Computed values

crystal, system, functional, "min. d(Re–Re), intracluster [Å]", shortest interatomic distance to N in the surface [Å], net Bader charge of the cluster [e], net spin magnetization of the cluster by Hirshfeld partitioning [Bohr magnetons], "adhesion energy of the cluster to the support, without cluster relaxation energy (positive = attractive) [eV]"
cluster of 2 Re atoms on the bare ZrN(100) surface, most favorable lying-down configuration, r²SCAN+rVV10, 2.37, 1.99, -0.97, 2.8, 7.61